Compound & Space group & System & Theory & Remark & Result \\
\hline
MgCdZn4O6 & P2/m & neutral O vacancy (site 3 of 4), 24-atom cell, from the pure elements & DFT (PBEsol) & - & formation energy E$_f$ 4.17 eV \\
L12 Fe$_3$Pt & - & v$_{Pt}^{×}$, supercell of 32 atoms, under iron-rich conditions & MACE-MPA-0 (machine-learned potential) & - & formation energy E$_f$ 2.42 eV \\
HfWO$_4$ & Cmmm & - & DFT (PBE) & - & mean density of states in a window of roughly ±0.2 eV centred on E$_F$ 0.747 states/eV per atom; polycrystalline shear modulus in the Voigt-Reuss-Hill approximation 82.56 GPa; modulus of elasticity (Hill average) 221.6 GPa; VRH Poisson's ratio 0.342; aggregate compressional wave velocity V$_P$ 5.957 km/s; polycrystalline transverse sound velocity 2.919 km/s \\
Co$_3$Ni$_2$Si$_{10}$ & C2/m & Bi$_{Si}$ (site 5 of 5), 1/30 substitution & DFT (PBE) & - & mean density of states in a window of roughly ±0.4 eV centred on E$_F$ 0.229 states/eV per atom \\
TlGa$_3$Ge$_4$Te$_4$ & Cm & 2D form, number of layers: 1 & PBE+D3(BJ) & - & cleavage energy E$_{cl}$ 0.37 J/m^2 \\
TaSSe & P3m1 & - & vdW-DF & doubtful & mean density of states in a window of roughly ±0.4 eV centred on E$_F$ 0.645 states/eV per atom \\
ordered GaTe$_{0.75}$Se$_{0.25}$ & P3m1 & Si$_{Ga}$ (site 4 of 4), 1/16 substitution & PBE+D3(BJ) & - & calculated E$_{LUMO}$ − E$_{HOMO}$ 0.000 eV \\
HfSSe & - & 2D form & DFT (PBE) & - & E$_{vac}$ − E$_{VBM}$ 5.82 eV \\
L12 La$_3$In & Pm$\bar{3}$m & (1 1 1)-oriented surface, thickness t = 5.9 Å & DFT (PBE) & - & mean density of states in a window of roughly ±0.2 eV centred on E$_F$ 1.388 states/eV per atom \\
LiAlS$_2$ & P3m1 & - & HSEsol & - & calculated largest spacing between adjacent energy levels near the Fermi level 2.582 eV; calculated E$_{LUMO}$ − E$_{HOMO}$ 2.582 eV \\
Pb3CdS4 & R-3m & (11-20) surface, 8.3 Å film & PET-OMat-S (machine-learned potential) & - & surface energy σ 0.19 J/m^2 \\
HfSn$_3$Se$_8$ & R$\bar{3}$m & P$_{Se}$ (next to 3 Sn), 1/16 substitution & DFT (PBEsol) & doubtful & mean density of states in a window of roughly ±0.4 eV centred on E$_F$ 0.303 states/eV per atom \\